First-principles data

| Crystal | Space group | Case | Functional | Result |
|---|---|---|---|---|
| Cu3SbSe4 | I-42m | As substituting for Cu (site 1 of 2), 1 in 12 | LDA | mean density of states in a window of roughly ±0.4 eV centred on E_F 0.416 states/eV per atom |
| SrSn5Te6 (010) | C2/m, No. 12 | t_film = 20.2 Å | SG4 | ionization potential 4.60 eV |
| YB2C2 (101) | I4/mcm, No. 140 | t_film = 6.4 Å | HSE06 | electron work function 2.88 eV |
| TiP-type ZrP | - | sulfur-on-phosphorus substitution (site 1 of 2), 1 in every 16 substituted | r²SCAN | unit-cell edge length a 3.709 Å; length of lattice vector c 12.52 Å; mean dopant-site bond length (CN = 6) 2.604 Å; lattice volume change on a per-atom basis -0.292 % |